Calculated properties

LDA run on alpha-ZrSi(001) slab, 7.9 Å film (remark: doubtful: it includes the strain energy of another functional's geometry) finished: E_surf = 2.62 J m⁻²
RPBE run on LiBC5(010) slab (space group #38), 11.5 Å film finished: E_vac − E_VBM = 5.16 eV
GGA-PBE run on ordered Mg0.25Cd0.5Zn0.25Te (space group #8) (remark: doubtful) finished: static relative permittivity = 11.3
r²SCAN run on ordered ThSi0.5Ge0.5O4 (space group #119) finished: theoretical maximum bandgap in the neighbourhood of the Fermi energy = 5.122 eV, theoretical occupied-unoccupied gap = 5.122 eV
r²SCAN run on ordered Hf0.8Zr0.2N(010) slab (space group #71), 6.8 Å film finished: density of electronic states g(E) within roughly 0.2 eV on either side of the Fermi level = 0.354 states/eV per atom
SevenNet-l3i5 (machine-learned potential) run on Ta2TiGe2Si4 (space group #21) finished: bulk elastic modulus = 146 GPa
SevenNet-0+D3(BJ) (machine-learned potential) run on Hf3ZrS8 (space group P-3m1), neutral S vacancy (site 1 of 4), 36-atom cell, from the pure elements finished: formation energy E_f = 3.33 eV
PET-OMat-S (machine-learned potential) run on WSSe, phosphorus incorporated on the sulfur sublattice (P_S) in a sheet, 1 in 12 finished: ΔE_sub = 1.17 eV
GGA-PBE run on ordered Sn0.25Si0.75O2 (space group #3) (remark: doubtful) finished: hole effective mass m_h* harmonically averaged over directions = 1.420 mₑ
PBE+D3(BJ) run on ordered In0.5Ga0.5S (space group #156), 2D form, 2 layers finished: cleavage energy = 0.31 J m⁻²
r2SCAN+rVV10 run on Li2CuMoWO8 (space group #1), neutral lithium vacancy (V_Li) (site 2 of 2), 26-atom cell, from the pure elements (remark: doubtful: it includes the strain energy of another functional's geometry) finished: formation energy E_f = 4.97 eV
SevenNet-0 (machine-learned potential) run on ordered Sn0.5Ge0.25Si0.25O2 (space group #6) finished: bulk elastic modulus = 212 GPa